DFT results

Q: What does one-shot HSE06 on r2SCAN+rVV10 orbitals and geometries give for an unsupported (-101) nanosheet comprising 5 cationic layers of m-HfO2 (P21/c) (adsorbate-free) (remark: not checked against measurements)?
A: The surface energy γ (mean of both faces) is 1.47 J m-2 and the relative energy ΔE referenced to monoclinic P21/c bulk is 636.5 meV per cation.

Task: estimate the LDA on r2SCAN+rVV10 geometries result for a slab model of the orthorhombic Pca21 ZrO2 (110) surface (free-standing, 8 cation layers) (polarization along c, fluorine substituted for oxygen 2:1 on both surfaces, 3 O replaced per surface per 37 Å² cell) (remark: not checked against measurements; it may have no barrier to the lower form; only metastable).
Answer: surface energy γ (mean of both faces, relative to the crystal and free HF and H2O at 0 K) -0.90 J m-2, energy measured from bulk monoclinic (P21/c) and reservoirs of free HF and H2O at 0 K -221.5 meV per cation, surface reaction energy for HF on the bare film, per O swapped for 2 F with H2O eliminated (negative if downhill) -2.030 eV and magnitude of the vacuum potential step across the slab 0.12 eV

Task: estimate the PBEsol on r2SCAN+rVV10 geometries result for a t-Hf0.5Zr0.5O2 (110) slab in vacuum (P42/nmc, 6 cation layers) (orientation given in the axes of a 3.6 × 3.6 × 5.2 Å cell, Hf planes alternating with Zr planes, 1 HCl per surface, in-plane cell area 26 Å²) (remark: not checked against measurements; it may have no barrier to the lower form; only metastable).
Answer: surface energy γ (mean of both faces, relative to the crystal and free HCl at 0 K) 0.80 J m-2, E_form from bulk monoclinic P21/c and free molecular HCl at 0 K 324.6 meV per cation and energy of adsorption on the initially bare film, per HCl (negative when energetically favoured) -1.741 eV